## a-SiO<sub>2</sub> with an OH site density of 4.1 sites/nm², RuO4 adsorbed on a full inhibitor layer of pivalic acid (bound by tBuCOOH + OH* → C5H9O2* + H2O; 2.8 per nm²), less one molecule per cell,, 1.45 nm² slab cell, gas phase at 10 Pa
transition-state theory on r2SCAN+rVV10 results
remark: not checked against measurements; one patch of a glass that a learned potential made; the slab has a lower form; with estimated vibrations
log10(θ) at adsorption-desorption equilibrium for the intact molecule, 250 °C, reactions ignored: -6.8

## AlN(0001) surface terminated by NH<sub>2</sub> on three quarters of the top Al and by NH<sub>3</sub> on the remaining quarter, tricarbonyl(2,3-dimethylbutadiene)ruthenium adsorbed, 1.00 nm² slab cell, gas phase at 10 Pa
transition-state theory on ωB97M-V//r2SCAN+rVV10 results
remark: not checked against measurements; the polar slab has an unscreened field
log10(θ) at adsorption-desorption equilibrium for the intact molecule, 250 °C, reactions ignored: -8.0

## clean Ru(0001), HfCl4 adsorbed on a full inhibitor layer of (dimethylamino)trimethylsilane (bound by SiMe3(NMe2) → SiC5H14N* + ½ H2; 1.9 per nm²), 1.57 nm² slab cell, gas phase at 10 Pa
transition-state theory on optB88-vdW//r2SCAN+rVV10 results
remark: not checked against measurements; it binds more strongly between the inhibitors; rates may be too high at low temperature; with estimated vibrations
log10(θ) at adsorption-desorption equilibrium for the intact molecule, 250 °C, reactions ignored: -8.5

## bare W(110), bis(cyclopentadienyl)dimethylhafnium adsorbed on a full inhibitor layer of (dimethylamino)trimethylsilane (bound by SiMe3(NMe2) → SiC5H14N* + ½ H2; 2.0 per nm²), 1.48 nm² cell, gas at 10 Pa
transition-state theory on optB88-vdW//r2SCAN+rVV10 results
remark: not checked against measurements; with estimated vibrations
log10(θ) at adsorption-desorption equilibrium for the intact molecule, 250 °C, reactions ignored: -6.9

## clean Cu(111), HfCl4 adsorbed on a full inhibitor layer of HCOOH (bound by HCOOH → CHO2* + ½ H2; 6.7 per nm²), 1.48 nm² slab cell, gas phase at 10 Pa
transition-state theory on rev-vdW-DF2//r2SCAN+rVV10 results
remark: not checked against measurements; the inhibitors move aside, over an unknown barrier; with estimated vibrations
log10(θ) at adsorption-desorption equilibrium for the intact molecule, 250 °C, reactions ignored: -0.1

## a-Al<sub>2</sub>O<sub>3</sub> with an OH site density of 7.2 sites/nm², W(CO)6 adsorbed, 1.11 nm² slab cell, gas phase at 10 Pa
transition-state theory on r2SCAN+rVV10 results
remark: not checked against measurements; includes a surface proton's move; one patch of a glass that a learned potential made; the slab has a lower form
log10(θ) at adsorption-desorption equilibrium for the intact molecule, 250 °C, reactions ignored: -6.5

## amorphous Si<sub>3</sub>N<sub>4</sub> film surface with NH<sub>2</sub> and NH site densities of 4.3 and 4.3 nm⁻², respectively, butanethiol adsorbed, 1.16 nm² slab cell, gas phase at 10 Pa
transition-state theory on optB88-vdW//r2SCAN+rVV10 results
remark: not checked against measurements; one patch of a glass that a learned potential made; the slab has a lower form
log10(θ) at adsorption-desorption equilibrium for the intact molecule, 250 °C, reactions ignored: -5.6

## a-HfO<sub>2</sub> with an OH site density of 6.7 sites/nm², (cyclopentadienyl)tris(dimethylamido)hafnium adsorbed on a full inhibitor layer of hexanethiol (bound by HexSH + OH* → C6H13S* + H2O; 4.2 per nm²), 1.19 nm² slab cell, gas phase at 10 Pa
transition-state theory on optB88-vdW//r2SCAN+rVV10 results
remark: not checked against measurements; one patch of a glass that a learned potential made; with estimated vibrations
log10(θ) at adsorption-desorption equilibrium for the intact molecule, 250 °C, reactions ignored: -6.8

## hydroxylated monoclinic ZrO2(-111), with 4.5 bridging OH per nm², HfCl4 adsorbed on a full inhibitor layer of (dimethylamino)trimethylsilane (bound by SiMe3(NMe2) + H* → SiC3H9* + C2H7N; 3.0 per nm²), 1.33 nm² cell, gas at 10 Pa
transition-state theory on ωB97M-V//r2SCAN+rVV10 results
remark: not checked against measurements; with estimated vibrations
log10(θ) at adsorption-desorption equilibrium for the intact molecule, 250 °C, reactions ignored: -9.6

## pristine TiN(100), bis(cyclopentadienyl)ruthenium adsorbed on a full inhibitor layer of ethanol (bound by EtOH → C2H5O* + ½ H2; 6.7 per nm²), less one molecule per cell,, 1.78 nm² slab cell, gas phase at 10 Pa
transition-state theory on r2SCAN+rVV10 results
remark: not checked against measurements; its electronic state is in doubt; with estimated vibrations
log10(θ) at adsorption-desorption equilibrium for the intact molecule, 250 °C, reactions ignored: -5.9

## 2×1-reconstructed Si(100) with both atoms of each dimer terminated by one H apiece, tricarbonyl(trimethylenemethane)ruthenium adsorbed on a full inhibitor layer of butylphosphonic acid (bound by BuPO3H2 + H* → PC4H10O3* + H2; 5.1 per nm²), less one molecule per cell,, 1.18 nm² slab cell, gas phase at 10 Pa
transition-state theory on r2SCAN+rVV10 results
remark: not checked against measurements; with estimated vibrations
log10(θ) at adsorption-desorption equilibrium for the intact molecule, 250 °C, reactions ignored: -8.5

## clean Mo(110), bis(tert-butylimido)bis(dimethylamido)molybdenum adsorbed on a full inhibitor layer of (dimethylamino)trimethylsilane (bound by SiMe3(NMe2) → SiC5H14N* + ½ H2; 2.0 per nm²), less one molecule per cell,, 1.54 nm² slab cell, gas phase at 10 Pa
transition-state theory on rev-vdW-DF2//r2SCAN+rVV10 results
remark: not checked against measurements; with estimated vibrations
log10(θ) at adsorption-desorption equilibrium for the intact molecule, 250 °C, reactions ignored: 0.0